Benchmark for U2Co3Si (P63/mmc)

Lattice constant c. Calculations give 7.436 Å with PBEsol. Measurements give 7.585 Å (MgZn2 type).

Lattice constant a. Calculations give 5.037 Å with PBEsol. Measurements give 5.139 Å (MgZn2 type).